DFT results

| Compound | Space group | System | Method | Remark | Result |
|---|---|---|---|---|---|
| hcp Ru (32-54) twin boundary | - | - | r2SCAN | - | min. Ru-Ru interatomic distance, d_min 2.29 Å |
| RuAl | Pm-3m | in shear on (112) along [-1-11], other stresses relaxed | r2SCAN | past the first instability in r2SCAN | shortest interatomic distance d(Ru–Ru) at the highest stress for pairs that were neighbours before straining 2.82 Å; d_max(Ru–Ru) at peak stress over the neighbour pairs of the undeformed lattice 3.42 Å; shortest interatomic distance d(Al–Al) at the highest stress for pairs that were neighbours before straining 2.82 Å; d_max(Al–Al) at peak stress over the neighbour pairs of the undeformed lattice 3.42 Å; shortest Ru–Al bond length at peak stress among bonds present in the unstrained crystal 2.54 Å; d_max(Ru–Al) at peak stress over pairs that are neighbors at zero strain 2.70 Å |